Calculated properties

Si3Ta2C2N3 (R3m), at 16 GPa
functional: r²SCAN+rVV10
DOS within ~0.2 eV of E_F: 0.172 states/eV per atom

orthorhombic ScRh4In3 (Pmmm, no. 47), under uniaxial strain of -3% in the [010] direction
functional: MS-B86bl
DOS within ~0.2 eV of E_F: 0.276 states/eV per atom

Mg3Pt2In2 (R-3m)
functional: rSCAN
DOS within ~0.2 eV of E_F: 0.278 states/eV per atom

tetragonal Ta2MnRu (P4/mmm, no. 123)
functional: r²SCAN
DOS within ~0.2 eV of E_F: 0.597 states/eV per atom
mean magnitude of the group velocity on the Fermi surface: 3.527 10⁵ m/s
maximum site-projected spin moment: 0.000 μ_B

tetragonal Nb5MnRh4 (P4/mmm, no. 123)
functional: BEEF-vdW
DOS within ~0.2 eV of E_F: 0.841 states/eV per atom

Ti2Zr2O (P4/mmm), -1.6% biaxial strain in the (110) plane
functional: r²SCAN
DOS within ~0.2 eV of E_F: 1.047 states/eV per atom
ΔE vs. the undeformed cell: 7.220 meV/atom
⟨σ_∥⟩ (tension positive): -4.104 GPa

trigonal Pt2PdFe3 (P3m1, no. 156)
functional: WC
DOS within ~0.2 eV of E_F: 1.008 states/eV per atom
spin polarization ratio near the Fermi energy: -64.29 %
maximum site-projected spin moment: 2.993 μ_B

trigonal Pt2S3Te (P3m1, no. 156)
functional: rVV10
DOS within ~0.2 eV of E_F: 0.235 states/eV per atom
Hill-averaged shear modulus G_H: 31.06 GPa
VRH-averaged elastic modulus E: 77.71 GPa
elastic stiffness c11: 164.4 GPa
elastic stiffness c12: 52.44 GPa
elastic stiffness c13: 35.06 GPa

Hf2PdN (Cmcm), +1% uniaxial strain along [100]
functional: r²SCAN
DOS within ~0.2 eV of E_F: 0.594 states/eV per atom
ΔE vs. the undeformed cell: 0.992 meV/atom
uniaxial stress (tension positive): 2.274 GPa

tetragonal InMnGe (P4/nmm, no. 129)
functional: r²SCAN
DOS within ~0.2 eV of E_F: 0.390 states/eV per atom
spin polarization ratio near the Fermi energy: -30.94 %
maximum site-projected spin moment: 3.683 μ_B

cubic PbSnS3 (Pm-3m, no. 221), external pressure of 12 GPa
functional: vdW-DF-cx
DOS within ~0.2 eV of E_F: 0.318 states/eV per atom
Hill-averaged shear modulus G_H: 44.10 GPa
VRH-averaged elastic modulus E: 116.7 GPa
elastic stiffness c11: 219.2 GPa
elastic stiffness c12: 55.81 GPa
elastic stiffness c44: 28.43 GPa

tetragonal CePt2P2 (I4/mmm, no. 139)
functional: GGA-PBEsol
DOS within ~0.2 eV of E_F: 1.207 states/eV per atom

Zr2Ir2Al3Ga (Cm), +3% biaxial strain in the (010) plane
functional: r²SCAN
DOS within ~0.2 eV of E_F: 0.398 states/eV per atom
ΔE vs. the undeformed cell: 17.71 meV/atom
⟨σ_∥⟩ (tension positive): 5.172 GPa

orthorhombic Y2ScIrAl3Sn2 (Amm2, no. 38), fixed Y2ScIrGa3Sn2 cell
functional: HSE
DOS within ~0.2 eV of E_F: 0.217 states/eV per atom

orthorhombic SrCuSe2 (Cmcm, no. 63), -2.4% (001) biaxial strain
functional: GGA-PBEsol
DOS within ~0.2 eV of E_F: 0.136 states/eV per atom
ΔE vs. the undeformed cell: 9.591 meV/atom
⟨σ_∥⟩ (tension positive): -2.595 GPa

hexagonal V2GaC (P6_3/mmc, no. 194), under uniaxial strain of -1% in the [1-100] direction
functional: r²SCAN
DOS within ~0.2 eV of E_F: 0.565 states/eV per atom
ΔE vs. the undeformed cell: 1.126 meV/atom
uniaxial stress (tension positive): -3.065 GPa

orthorhombic MnOBr (Pmmn, no. 59)
functional: r²SCAN+rVV10
DOS within ~0.2 eV of E_F: 0.327 states/eV per atom
spin polarization ratio near the Fermi energy: 100 %
maximum site-projected spin moment: 3.594 μ_B

Pd8Ag (I4/mmm), +3.6% biaxial strain in the (001) plane, other dimensions held
functional: GGA-PBEsol
DOS within ~0.2 eV of E_F: 1.993 states/eV per atom
ΔE vs. the undeformed cell: 43.03 meV/atom
⟨σ_∥⟩ (tension positive): 11.62 GPa

orthorhombic Sm2Au2In (Cmmm, no. 65)
functional: SOGGA11
DOS within ~0.2 eV of E_F: 3.469 states/eV per atom
spin polarization ratio near the Fermi energy: 84.65 %
maximum site-projected spin moment: 5.392 μ_B

cubic Mn2CuGa (F-43m, no. 216)
functional: r²SCAN
DOS within ~0.2 eV of E_F: 0.452 states/eV per atom
mean magnitude of the group velocity on the Fermi surface: 4.356 10⁵ m/s
spin polarization ratio near the Fermi energy: -14.14 %
maximum site-projected spin moment: 3.664 μ_B

trigonal UCu2As2 (P-3m1, no. 164)
functional: WC
DOS within ~0.2 eV of E_F: 0.828 states/eV per atom
spin polarization ratio near the Fermi energy: 99.42 %
maximum site-projected spin moment: 1.879 μ_B

monoclinic Sc2Cu6Ge (C2/m, no. 12), external pressure of 6 GPa
functional: GGA-PBEsol
DOS within ~0.2 eV of E_F: 0.519 states/eV per atom

orthorhombic Au2InSn (Pmmn, no. 59), Pmmn before relaxation
functional: optB88-vdW
DOS within ~0.2 eV of E_F: 0.323 states/eV per atom

tetragonal Ir5CuAl4 (P4/mmm, no. 123), -0.5% (001) biaxial strain
functional: GGA-PBEsol
DOS within ~0.2 eV of E_F: 0.289 states/eV per atom
ΔE vs. the undeformed cell: 0.914 meV/atom
⟨σ_∥⟩ (tension positive): -2.040 GPa

InNi4Ga3 (R-3m)
functional: r²SCAN+rVV10
DOS within ~0.2 eV of E_F: 0.431 states/eV per atom

hexagonal Y2TiCu6 (P6/mmm, no. 191)
functional: r²SCAN
DOS within ~0.2 eV of E_F: 0.756 states/eV per atom

cubic Mo (Pm-3n, no. 223)
functional: optB88-vdW
DOS within ~0.2 eV of E_F: 0.639 states/eV per atom

orthorhombic TiCrAs2 (Pmc2_1, no. 26)
functional: BLYP
DOS within ~0.2 eV of E_F: 0.746 states/eV per atom
spin polarization ratio near the Fermi energy: -11.51 %
maximum site-projected spin moment: 2.139 μ_B

ScHf2N3 (P-3m1)
functional: rMS-RPBEl
DOS within ~0.2 eV of E_F: 0.242 states/eV per atom

tetragonal Nb7Si (I4/mmm, no. 139), fixed V7Si cell
functional: r²SCAN
DOS within ~0.2 eV of E_F: 0.767 states/eV per atom

tetragonal K2VCl5Br (I4mm, no. 107)
functional: GGA-PBEsol
DOS within ~0.2 eV of E_F: 0.696 states/eV per atom
spin polarization ratio near the Fermi energy: 100 %
maximum site-projected spin moment: 1.001 μ_B

Sc3PtCu2Al3 (P-62m)
functional: WC
DOS within ~0.2 eV of E_F: 0.585 states/eV per atom